DFT results

[HSE03] CoPtZn2(110) surface in Fm-3m, 10.4 Å thick: calculated band gap = 0.00 eV
[HSE] CoNi2Pt2Si4, (11-20) slab, ca. 8 Å thick, outermost cobalt exchanged for ruthenium: calculated band gap = 0.00 eV
[HSE12s] NaCl-type BaPo: calculated band gap = 2.02 eV
[HSE] GeI4Pb in C2/m, 2D sheet, number of layers: 2: calculated band gap = 2.89 eV
[HSE] BiRu2Sc, (110) slab, approximately 9 Å thick: calculated band gap = 0.00 eV
[GGA-PBEsol] ordered Cs0.5Rb0.5Cd4P2Bi in C2/m: calculated band gap = 0.00 eV
[mBEEF] CoGeIrTi in I-4m2: calculated band gap = 0.00 eV
[HSE] ordered Ba1.5Ca0.5SnSb2 in C2: calculated band gap = 0.00 eV
[GGA-PBEsol] Co4Ni3 in P63/m: calculated band gap = 0.00 eV
[M06-SX] Br3ClCs2I2Sn in Fmm2: calculated band gap = 2.30 eV
[HSE] Mg2La3In in P4/mmm, (110) surface, 5.5 Å film: calculated band gap = 0.00 eV
[HSE] UO3 in P212121, (100) surface, 7.8 Å film: calculated band gap = 3.70 eV [lab value: bulk UO3 (phase not stated): band gap 2.3 eV]